Simulation summary

ZnFeO(PO4) (space group Cc)
functional: r2SCAN+U
energy of formation: -2.07 eV per atom